PBEsol on r2SCAN geometries predicts that Bi_W substitutional defect in amorphous W2N (mean over sites) (remark: not checked against measurements; a learned potential made the glass; some hops end in hardly any well; only 1 site gave a value; sites were chosen for an easy hop of the host's atom) has a migration barrier into a neighboring W vacancy of 1.87 eV and a ΔQ relative to W self-diffusion (ΔE_m − E_b, vacancy mechanism, E_b > 0 for attraction) of -1.83 eV.
RPBE on r2SCAN geometries gives Ru_W substitutional defect in amorphous WN (mean over sites) (remark: not checked against measurements; a learned potential made the glass; sites were chosen for an easy hop of the host's atom) a migration barrier into a neighboring W vacancy of 0.75 eV.
PBEsol on r2SCAN geometries predicts that Ta_W substitutional defect in amorphous WN (mean over sites) (remark: not checked against measurements; a learned potential made the glass; sites were chosen for an easy hop of the host's atom) has a migration barrier into a neighboring W vacancy of 0.99 eV.
DFT (r2SCAN) gives Al_W substitutional defect in amorphous W36Si14N50 (mean over sites) (remark: not checked against measurements; a learned potential made the glass; the glass settled further at some sites; sites were chosen for an easy hop of the host's atom) a migration barrier into a neighboring W vacancy of 0.92 eV.